When ordered Sn0.125Si0.875 in Cm (constrained to the Si7Ge lattice) is calculated with GFN1-xTB (tight binding) (remark: doubtful: so small a gap may close between the k-points), the computed band gap is 0.07 eV. When MoCrCSi in R3m is calculated with PBEsol, the formation enthalpy is -0.18 eV/atom.